Q: What does rev-vdW-DF2 give for (CF4)(ClF) [Pm]?
A: The E_f is -1.47 eV per atom.

Task: estimate the r²SCAN result for PtAc2BaO5 [P4/mbm, no. 127].
Answer: E_f -2.84 eV per atom

Q: What does r²SCAN give for ordered Zr0.5Ti0.5Al3 [Fm-3m, no. 225]?
A: The E_f is -0.44 eV per atom.

Q: What does r²SCAN give for BaSrO2 [I41/amd]?
A: The E_f is -2.84 eV per atom.

Task: estimate the r²SCAN result for LiIrGa2 [Fm-3m].
Answer: E_f -0.53 eV per atom

Q: What does r²SCAN give for CuSb2Te2I [P-3m1, no. 164]?
A: The E_f is -0.09 eV per atom.

Q: What does r²SCAN give for NbIn3O6 [P312, no. 149]?
A: The E_f is -2.02 eV per atom.

Task: estimate the r²SCAN result for KGaSn2O6 [C2/m].
Answer: E_f -1.91 eV per atom